When Ca3LaMn2Ir2O12 in P1 is calculated with r2SCAN+U, the field gradient Vzz (La) is -10.3 ×10²¹ V/m², the field gradient's asymmetry (La) is 0.71, the quadrupole coupling size (La) is 51.4 MHz and the highest NQR line (La) is 10.4 MHz.